Task: estimate the ωB97M-V/SMD//B3LYP-D4 result for the second intermediate in the aqueous cleavage of the Ge-Ge bond of GeH2(GeH3)-GeH3 (a cluster model of germanium) by F⁻ (4 further explicit waters, etchant at 1 mol/L, direct path with no adduct; at this point: with the bond broken and a new group on the center).
Answer: intrinsic atomic orbital (IAO) charge on the Ge center 0.70 e and net atomic charge of the leaving Ge from IAO population analysis -0.41 e